DFT results

LAK on r²SCAN geometries gives an In atom (with a share of the trapped electrons; neighbours O at 2.12, 2.16, 2.25, 2.25 and 2.26 Å; nearest metal In at 2.82 Å; 2.38 Å from the defect) at an O vacancy holding one H (charge -1; as H on metal; the missing O was bonded to 3 In and 1 Zn; nearest metals Zn at 1.7 Å, In at 2.1 Å, In at 2.4 Å, In at 2.5 Å and In at 3.5 Å) in amorphous In-Ga-Zn-O (In:Ga:Zn = 3:1:2) (remark: such values missed their lab check, which had only other elements; a learned potential made the glass; it may ionize in a larger cell; metals trap two of the electrons, and in HSE06 such forms are almost never as stable as charge +1) a quadrupole coupling C_Q of ¹¹⁵In of 178 MHz and a field-gradient asymmetry η of 0.83.

r²SCAN with semicore states gives an In atom (bonded to 5 O at 2.01 to 2.35 Å) in amorphous In-Zn oxide (In:Zn = 1:1) (defect-free, quenched sample 2) (remark: such values missed their lab check, which had only other elements; a learned potential made the glass; the sign means little, as η is near 1) a quadrupole coupling C_Q of ¹¹⁵In of 234 MHz.

r²SCAN with semicore states gives an In atom (bonded to 5 O at 2.04 to 2.16 Å) in amorphous In-Ga-Zn-O (In:Ga:Zn = 4:1:1) (defect-free, melt-quenched sample 1) (remark: such values missed their lab check, which had only other elements; a learned potential made the glass) a quadrupole coupling C_Q of ¹¹⁵In of 170 MHz.

r²SCAN with semicore states gives an In atom (bonded to 4 O at 2.03 to 2.09 Å) in amorphous In-Ga-Zn-O (In:Ga:Zn = 1:1:2) (defect-free, melt-quenched sample 4) (remark: such values missed their lab check, which had only other elements; a learned potential made the glass) a quadrupole coupling C_Q of ¹¹⁵In of 137 MHz.

r2SCAN meta-GGA predicts that an In atom (bonded to 5 O; 3.27 Å from the defect) at an O vacancy holding one H (charge -1; as H on metal; the missing O was bonded to 4 In; nearest metals In at 1.9 Å, In at 2.2 Å, In at 2.3 Å, In at 2.7 Å and Zn at 2.9 Å) in amorphous indium zinc oxide with an atomic In:Zn ratio of 1:2 (remark: such values missed their lab check, which had only other elements; a learned potential made the glass; it may ionize in a larger cell; metals trap two of the electrons, and in HSE06 such forms are almost never as stable as charge +1) has a quadrupole coupling C_Q of ¹¹⁵In of -205 MHz and a field-gradient asymmetry η of 0.42.

r2SCAN meta-GGA predicts that an In atom (bonded to 5 O; 3.73 Å from the defect) at interstitial H (charge -1; as H on metal; nearest metals Zn at 1.8 Å, In at 1.9 Å, Zn at 2.4 Å, In at 3.3 Å and Zn at 3.4 Å) in amorphous In-Ga-Zn oxide (In:Ga:Zn = 2:1:2) (remark: such values missed their lab check, which had only other elements; a learned potential made the glass; usually not the lowest form at this charge) has a quadrupole coupling C_Q of ¹¹⁵In of 163 MHz and a field-gradient asymmetry η of 0.83.

HSE06 on r²SCAN geometries predicts that an In atom (bonded to 5 O; 3.72 Å from the defect) at interstitial H (charge +1; as a hydroxyl; nearest metals Ga at 2.5 Å, Ga at 2.6 Å, In at 2.7 Å, In at 2.8 Å and In at 2.9 Å) in amorphous indium gallium oxide with an atomic In:Ga ratio of 2:1 (remark: such values missed their lab check, which had only other elements; a learned potential made the glass; the sign means little, as η is near 1) has a quadrupole coupling C_Q of ¹¹⁵In of -209 MHz.

LAK on r²SCAN geometries gives an In atom (neighbours O at 2.18, 2.18, 2.19, 2.19 and 2.20 Å; H at 1.89 Å; nearest metal Ga at 2.97 Å; 1.89 Å from the defect) at an O vacancy holding two H (charge 0; as two H on metals; the missing O was bonded to 3 In; nearest metals In at 1.9 Å, In at 2.2 Å, In at 2.3 Å, Zn at 2.9 Å and Zn at 3.2 Å) in amorphous In-Ga-Zn-O (In:Ga:Zn = 4:2:3) (remark: such values missed their lab check, which had only other elements; a learned potential made the glass; the sign means little, as η is near 1) a quadrupole coupling C_Q of ¹¹⁵In of 74 MHz and a field-gradient asymmetry η of 0.90.